## Rb4SeTe (space group R-3m, rhombohedral), neutral Rb monovacancy (V_Rb) (4-fold site), 24-atom cell
DFT (LDA) results
net spin magnetisation per cell: 0.991 μB
maximum spin magnetic moment on a single atom: 0.105 μB

## orthorhombic ZnSiN2 (space group Pna21), Ru substituting for Zn, 25% Ru
DFT-PBEsol results
remark: doubtful: the moment doesn't fit the electron count, so bands are partly filled on this k-mesh
net spin magnetisation per cell: 1.745 μB
maximum spin magnetic moment on a single atom: 0.986 μB

## HfZr3O8 (space group Cm, monoclinic), neutral Zr monovacancy (V_Zr) (site 3 of 3), 36-atom cell
DFT (LDA) results
net spin magnetisation per cell: 1.999 μB
maximum spin magnetic moment on a single atom: 0.519 μB

## Ag2SiSe3 (space group P2_1/c, monoclinic), Sb-for-Se substitution (Sb_Se) (4-fold site), 1 in 12
DFT (LDA) results
net spin magnetisation per cell: 0.918 μB
maximum spin magnetic moment on a single atom: 0.200 μB

## Co3Ni5Cu2 (space group P3m1), Al substituting for Ni (site 5 of 5), 20% Al
DFT-r2SCAN results
remark: doubtful
net spin magnetisation per cell: 8.435 μB

## InSc3O6 (space group Cm, monoclinic), Zn-for-Sc substitution (Zn_Sc) (site 1 of 3), 16.7% Zn
DFT (LDA) results
net spin magnetisation per cell: 1 μB
maximum spin magnetic moment on a single atom: 0.237 μB

## Lu2O2Se (space group P63/mmc), neutral Lu interstitial, 30-atom cell
DFT-r2SCAN results
net spin magnetisation per cell: 1.004 μB
maximum spin magnetic moment on a single atom: 0.024 μB

## delafossite AgAlO2 (space group R-3m, rhombohedral), Ni-for-Al substitution (Ni_Al), 25% Ni
r2SCAN-L results
net spin magnetisation per cell: 1 μB
maximum spin magnetic moment on a single atom: 0.896 μB

## HgZn2Se2Te (space group P3m1, trigonal), Fe-for-Zn substitution (Fe_Zn) (next to 4 Se), 1 in 8
DFT-r2SCAN results
remark: doubtful: the run may have ended in a false, metastable or unconverged electronic or spin state
net spin magnetisation per cell: 4.098 μB

## InSb (space group P3m1, trigonal), Re-for-In substitution (Re_In), 1 in 18
DFT-r2SCAN results
remark: doubtful: the moment doesn't fit the electron count, so bands are partly filled on this k-mesh
net spin magnetisation per cell: 0.750 μB
maximum spin magnetic moment on a single atom: 0.437 μB

## Bi2InS4I (space group C2/m, monoclinic), As-for-S substitution (As_S) (next to 1 Bi and 2 In), 1 in 24
DFT-r2SCAN results
net spin magnetisation per cell: 1 μB
maximum spin magnetic moment on a single atom: 0.291 μB

## In5Al3As8 (space group R3m), Si substituting for Al (site 1 of 3), 1 in 9
DFT-HSE06 results
remark: doubtful
net spin magnetisation per cell: 0.000 μB
maximum spin magnetic moment on a single atom: 0.000 μB

## H4MnO2Br2 (space group C2/m), neutral H vacancy, 36-atom cell
DFT-PBEsol results
remark: not the ground state
net spin magnetisation per cell: 19 μB
maximum spin magnetic moment on a single atom: 4.207 μB

## Li2MnBr4 (space group Cmmm), Se substituting for Br (5-fold site), 1 in 16
DFT-PBEsol results
net spin magnetisation per cell: 19 μB
maximum spin magnetic moment on a single atom: 4.467 μB

## Mg2SnZnO4 (space group Pmm2, orthorhombic), Al-for-Zn substitution (Al_Zn), 1 in 4
r2SCAN+D3(BJ)-ATM results
remark: doubtful
net spin magnetisation per cell: 0.259 μB
maximum spin magnetic moment on a single atom: 0.017 μB

## Mn2CoAl (space group F-43m, cubic), W-for-Co substitution (W_Co), 1 in 8
DFT-PBEsol results
remark: doubtful
net spin magnetisation per cell: 13.09 μB
maximum spin magnetic moment on a single atom: 2.467 μB

## double perovskite MgLa2GeO6, Ir-for-Mg substitution (Ir_Mg), 1 in 4
DFT-PBEsol results
net spin magnetisation per cell: 1 μB
maximum spin magnetic moment on a single atom: 0.534 μB

## Cs2PbCl2At2 (space group I4/mmm), neutral Pb vacancy, 35-atom cell
DFT-PBEsol results
remark: doubtful
net spin magnetisation per cell: 0.414 μB
maximum spin magnetic moment on a single atom: 0.076 μB

## Pb2CoWO6 (space group C2/m, monoclinic), Cr-for-Co substitution (Cr_Co), 1 in 4
SOGGA results
remark: not the ground state
net spin magnetisation per cell: 11 μB
maximum spin magnetic moment on a single atom: 2.623 μB

## cotunnite HfO2, Cu-for-Hf substitution (Cu_Hf), 25% Cu
DFT-r2SCAN results
net spin magnetisation per cell: 1 μB
maximum spin magnetic moment on a single atom: 0.522 μB

## Cs2TlCl5 (space group I4mm), neutral Cs vacancy, 32-atom cell
r2SCAN+rVV10 results
net spin magnetisation per cell: 1 μB
maximum spin magnetic moment on a single atom: 0.062 μB

## In3Al2As2Sb3 (space group R3m, rhombohedral), Sn-for-Sb substitution (Sn_Sb) (site 1 of 3), 11.1% Sn
DFT-PBEsol results
remark: doubtful
net spin magnetisation per cell: 0.278 μB
maximum spin magnetic moment on a single atom: 0.032 μB

## NaBaGaF6 (space group P312, trigonal), neutral F monovacancy (V_F), 27-atom cell
DFT-r2SCAN results
net spin magnetisation per cell: 1 μB
maximum spin magnetic moment on a single atom: 0.153 μB

## Hg2TeBr3 (space group P2_1/c, monoclinic), neutral Li interstitial (Li_i), 24-atom cell
DFT-r2SCAN results
net spin magnetisation per cell: 1 μB
maximum spin magnetic moment on a single atom: 0.306 μB

## MgV2O5 (space group Cmcm, orthorhombic), Cd-for-vanadium substitution (Cd_V), 8.33% Cd
mBEEF results
net spin magnetisation per cell: 9 μB
maximum spin magnetic moment on a single atom: 1.064 μB

## LiBC4N4 (space group P-43m, cubic), Ge-for-B substitution (Ge_B), 1 in 4
DFT-PBEsol results
net spin magnetisation per cell: 1 μB
maximum spin magnetic moment on a single atom: 0.040 μB

## CsScS2 (space group R3m), neutral S vacancy (site 2 of 2), 28-atom cell
DFT-r2SCAN results
remark: doubtful: the moment doesn't fit the electron count, so bands are partly filled on this k-mesh
net spin magnetisation per cell: 1.107 μB
maximum spin magnetic moment on a single atom: 0.083 μB

## Ca6RuO8 (space group I4/mmm, tetragonal), neutral H interstitial (H_i), 30-atom cell
DFT-r2SCAN results
net spin magnetisation per cell: 3 μB
maximum spin magnetic moment on a single atom: 1.312 μB

## Sc4Co3Ga (space group P4/mmm), Zn substituting for Ga, 1 in 4
DFT-PBEsol results
remark: doubtful
net spin magnetisation per cell: 2.529 μB

## chalcopyrite ZnSnSb2, vanadium-for-Sn substitution, 25% V
DFT-PBEsol results
remark: doubtful: the moment doesn't fit the electron count, so bands are partly filled on this k-mesh
net spin magnetisation per cell: 1.221 μB
maximum spin magnetic moment on a single atom: 1.460 μB

## LuAlB2O6 (space group R-3), N substituting for O, 1 in 24
DFT-PBEsol results
net spin magnetisation per cell: 1 μB
maximum spin magnetic moment on a single atom: 0.449 μB

## TiSnS2Se2 (space group P-3m1, trigonal), neutral Se monovacancy (V_Se), 54-atom cell
DFT (LDA) results
net spin magnetisation per cell: 0.000 μB
maximum spin magnetic moment on a single atom: 0.000 μB